HISS predicts that Cl interstitial near the SiO2/Si3N4 interface (z = 2.5 Å into a-SiO2 (z = 0 at interface 2), nearest bonded atoms 1 N at q = +1 and 1 Si at q = -1) (remark: one site in one model; its depth differs with its charge; the same calculation in HSE06 missed its lab check) has a trap energy E_T − E_V for the +1/0 transition, with respect to the a-Si3N4 valence band of 0.63 eV. HSE06 gives an N vacancy near the interface of amorphous Al2O3 on amorphous Si3N4 (4.1 Å into the amorphous Si3N4 from interface 2, at a site bonded to 2 Si) (remark: one site in one model; a metastable level; the glass itself may hold the carrier; its rebonding leaves an atom further out short of a bond; not converged with the cell's size; this method missed its lab check) a trap energy E_T − E_V for the +3/+2 transition, with respect to the a-Si3N4 valence band of 0.59 eV, an E_c − E(+3/+2), amorphous Si3N4 of 3.85 eV, a trap energy E_T − E_V for the +3/+2 transition, with respect to the a-Al2O3 valence band of 2.71 eV and an E_c − E(+3/+2), amorphous Al2O3 of 2.72 eV.